Q: What does r2SCAN give for the fcc Cu(111) / 1 atomic plane of hcp Ru(0001) / fcc Cu(111) junction (listed from the bottom up, coherent, strained by up to 6.5%, close-packed rows parallel, the two leads aligned) (remark: an idealized interface)?
A: The interlayer spacing at the bottom Cu/Ru interface is 2.21 angstrom and the minimum Cu-Ru distance between the bottom Cu layer and the Ru layer is 2.64 angstrom.

Task: estimate the r2SCAN result for Sn at an Ti site in a-Ti42C17N41 (mean across local environments, one per site) (remark: not checked against measurements; a learned potential made the glass; some hops end in hardly any well; sites were chosen for an easy hop of the host's atom).
Answer: migration barrier into a neighboring Ti vacancy 0.78 eV

Q: What does HSE06 give for the O(i)-C(i) associate in 4H-silicon carbide (4H polytype, charge -1, spin 1/2, about Cs symmetry, nucleus: C with 1 C at 1.41 Å and 2 Si at 1.76 to 1.82 Å, part of the defect and with the most spin)?
A: The ¹³C hyperfine tensor eigenvalue with the smallest absolute value is -11.1 MHz, the ¹³C hyperfine tensor eigenvalue with the second-largest absolute value is -11.6 MHz, the ¹³C hyperfine tensor eigenvalue with the largest absolute value is 150 MHz and the core polarisation term of the ¹³C isotropic HFCC is -62.0 MHz.

Task: estimate the RPBE ΔSCF on r²SCAN+rVV10 geometries result for an O atom (bonded to C; O-C 1.15 Å; one of 2 alike) of intact adsorbed Co(CO)3(NO) on bare NiAl(110) surface (surface concentration Γ = 1.08 nm⁻²) (remark: its lab check passed, but had no case like this).
Answer: binding energy Eb of the oxygen 1s level with respect to the Fermi energy after calibration to one experimental line 532.39 eV

Task: estimate the r²SCAN-D4//ωB97X-D3(BJ) (ωB97X-V for some structures) result for the gas-phase ligand exchange MoOF4 + AlH(CH3)2 → MoH(O)F3 + Al(CH3)2F (remark: not checked against measurements).
Answer: relative enthalpy ΔH of the singlet TS in step 2 of 2 at 298 K (separated reactants as zero) -90.3 kJ mol⁻¹

Q: What does r²SCAN on r²SCAN+rVV10 geometries give for a C atom (bonded to 2 O and C) of intact adsorbed tBuCOOH on dried a-SiO2 slab with a free OH coverage of 1.4 nm⁻² and strained Si exposed at the surface (surface concentration Γ = 0.69 nm⁻²) (remark: one small patch, and a learned potential made the glass; the surface is metastable, as it has a lower form; at best metastable, as a reacted form is lower; less sure, as electrons probably drifted into a level that the hole pulls down)?
A: The q_Bader(C) with the core hole (hole charge included) is 0.48 e and the Bader electrons gained by the adsorbate upon core-hole creation (overestimates the charge transfer) is 0.24.

Task: estimate the ωB97M-V//ωB97X-D3(BJ) result for the gas-phase ion-pair dissociation e⁻ + MnOF2 → MnF2⁺ + O⁻ + e⁻ (remark: not checked against measurements; unsure, as CCSD(T) disagrees).
Answer: thermodynamic energy threshold E_thr at 0 K 12.10 eV

Task: estimate the rev-vdW-DF2//r²SCAN+rVV10 result for the reaction HF(g) → HF(surface, split or whole) on restructured, hydroxylated h-La2O3(0001) surface bearing OH, after uptake of 6.7 HF molecules per nm² (1.20 nm^2 surface supercell) (remark: not checked against measurements; a rebuilt layer, which a real surface needn't reach).
Answer: mean reaction energy between zero coverage and this coverage -1.81 eV and average reaction energy from 5.0 per nm² to this coverage -1.49 eV

Task: estimate the r²SCAN+rVV10 with spin–orbit coupling result for interstitial Se inside the layer in free-standing monolayer 2H-MoSe2 (remark: the same atoms are lower as another defect; such values missed their lab check).
Answer: (+1/+2) defect level above the top of the valence band -0.37 eV, (+1/+2) defect level below the bottom of the conduction band 1.84 eV, (+2/+1) charge transition level relative to the vacuum level -5.85 eV, (0/+1) defect level above the top of the valence band 0.44 eV, (0/+1) defect level below the bottom of the conduction band 1.02 eV and (+1/0) charge transition level relative to the vacuum level -5.04 eV

Q: What does LAK give for interstitial N in a stack of monoclinic ZrO2(010) between TiN(001) electrodes with 5.5 more O per nm² (0.7 Å from the electrode's outer plane at interface 1, 9.2×10¹³ per cm²) (remark: one site in one model; includes a wider rearrangement of the stack; another form of the defect shifts it differently; only its sign was checked against measurements)?
A: The Δφbn (positive if EWF rises) is 0.11 eV.

Task: estimate the transition-state theory on r²SCAN+rVV10 result for the reaction Ru(C6H6)(chd) → Ru(C6H6)* + chd (Ru(C6H6)(chd) = (benzene)(1,3-cyclohexadiene)ruthenium) on amorphous TiO2 surface bearing 4.1 OH groups per nm² (at a gas pressure of 10 Pa, in a 1.46 nm² simulation cell) (remark: this method missed its lab check on sticking probabilities; a higher saddle may lie on the way; a lower path may exist; an upper limit; its electronic state is in doubt; one patch of a glass that a learned potential made; other bonds change too; with estimated vibrations).
Answer: log10 of the net rate per site in s⁻¹ at 150 °C, ignoring competing reactions -13.9, log10 of the net rate per site in s⁻¹ at 250 °C, ignoring competing reactions -10.8, log10 of the net rate per site in s⁻¹ at 350 °C, ignoring competing reactions -8.7 and log10 of the net rate per site in s⁻¹ at 450 °C, ignoring competing reactions -7.2

Q: What does r²SCAN ΔSCF on r²SCAN+rVV10 geometries give for a C atom (in CH3Zn; bonded to 3 H and Zn) of reacted ZnMe2 (split into CH3Zn (on Ir) and CH3 (on Ir)) on Ir(111)-(2×2) with 0.25 ML of O in fcc sites (surface concentration Γ = 0.98 nm⁻²) (remark: not checked against measurements; other products may be lower)?
A: The core-level C 1s binding-energy shift (relative to C bonded to 3 H and Zn in gaseous ZnMe2, after adding the adsorbate-free surface's work function) is -1.22 eV, the initial-state part of the C 1s shift (relative to C bonded to 3 H and Zn in gaseous ZnMe2, after adding the adsorbate-free surface's work function) is 0.79 eV and the final-state (screening) part of the C 1s shift (relative to C bonded to 3 H and Zn in gaseous ZnMe2, after adding the adsorbate-free surface's work function) is -2.01 eV.

Task: estimate the r2SCAN result for a Zn atom (bonded to 4 O; to 5 O without the defect; 2.38 Å from the defect) at an O vacancy (charge 0; the missing O was bonded to 1 In, 1 Ga and 2 Zn; nearest metals In at 1.7 Å, Ga at 1.7 Å, Zn at 2.4 Å, Zn at 2.8 Å and In at 3.6 Å) in a-InGaZnO4 (remark: not checked against measurements; a learned potential made the glass; with the core hole its sign may differ).
Answer: Zn 1s BE shift (initial state only) vs. mean Zn BE of the defect-free film -0.07 eV and ΔEB(Zn 1s, initial state) with respect to the same site in the defect-free cell -0.10 eV

Task: estimate the ωB97X-D3(BJ) result for gaseous InMe2(O2CH)⁺ (doublet, cation of: (formato)dimethylindium).
Answer: shortest distance from the central indium atom to a ligand carbon atom 2.101 angstrom, maximum In–C distance (central atom to ligand) 2.477 angstrom, In–O distance (center to ligand) 2.148 angstrom, ∠C–In–C 106 deg, smallest C–In–O bond angle 94 deg and widest angle at indium between In–C and In–O bonds 144 deg

Q: What does r²SCAN-D4//ωB97X-D3(BJ) give for an intermediate of the gas-phase reaction HfI4 + HOSiH2OSiH2OH → Hf(OSiH2OSiH2OH)I3 + HI (singlet, whose only reacting bonds are the old Hf-I and the old H-O and the new Hf-O and the new H-O; path: proton relay through the neighboring OH; second reactant: a molecular model of a pair of neighbouring silanols; surface modeled: silica) (remark: not checked against measurements)?
A: The enthalpy relative to the separated reactants at 298 K is -53.9 kJ mol⁻¹.

Task: estimate the ωB97X-D3(BJ) result for gaseous TiCl3(OH)⁻ (doublet, anion of: trichloro(hydroxo)titanium).
Answer: Hirshfeld charge q(Ti) 0.31 e, minimum Hirshfeld charge on a single Cl atom -0.36 e, most positive Hirshfeld charge on a single Cl atom -0.33 e, Hirshfeld charge on the OH ligand -0.25 e, integrated spin density on the Ti atom (Hirshfeld partitioning) 0.90 and minimum stockholder (Hirshfeld) spin population at an individual Cl atom 0.02